Compound	Functional	Band gap of a free layer in HSE06 [eV]
rhombohedral diantimony tritelluride	hybrid DFT (HSE06)	1.11